O_Se defect in freestanding single-layer 2H-WSe2 at +4% biaxial strain / rev-vdW-DF2 (remark: a lower bound, as the guest's own compounds aren't counted; not checked against measurements) / formation energy at q = 0 under tungsten-rich conditions with O2 gas as the oxygen source -1.93 eV / formation energy at q = 0 under selenium-rich conditions with O2 gas as the oxygen source -1.25 eV
Sb_ad on free-standing ML 2H-WS2 / hybrid DFT (HSE06) (remark: not checked against measurements) / energy of formation when neutral, from solid antimony 2.47 eV
neighbouring pair of Se vacancies in one Se sublayer of free-standing monolayer 1T-SnSe2 / r2SCAN+rVV10 (remark: depends on the cell's size; a carrier spreads over the cell; not checked against measurements) / energy of formation when neutral, from solid selenium 2.64 eV / defect formation energy in the neutral charge state, Sn-rich limit 1.52 eV / defect formation energy in the neutral charge state, Se-rich limit 2.64 eV
Au on Pt's site in free-standing monolayer 1T-PtSe2 / hybrid DFT (HSE06) (remark: a hybrid suits the metal reservoir poorly; a lower bound, as the guest's own compounds aren't counted; not checked against measurements) / E_f (q = 0, Pt-rich, μ_Au = μ(fcc Au)) 2.36 eV / E_f (q = 0, Se-rich, μ_Au = μ(fcc Au)) 0.81 eV